First-principles data

DFT-LDA gives B2NP (C2/m) (at 1 GPa) a cell volume per atom of 11.5 Å3/atom.